Computed values

Task: estimate the r²SCAN result for O_N in the TiN(001)/a-ZrO2/TiN(001) stack (4.2 Å into the electrode, measured from interface 1, bonded to 6×Ti, 8.6×10¹³/cm²) (remark: one site in one model).
Answer: minimum bond length at the O atom (O–Ti bond) 2.16 angstrom and Bader charge of the O atom -1.47 e